Calculated properties

Q: What does GGA-PBE give for Cd_Zn (site 3 of 3) in monoclinic MgHg2Zn3S6 (Cm, #8) (1 in 6)?
A: The calculated widest gap near the Fermi level is 0.964 eV and the calculated gap between filled and empty levels is 0.964 eV.